Simulation summary

monoclinic Ag2AuC6LiNa2 in C2 | HSE | volume: 20.3 Å³/atom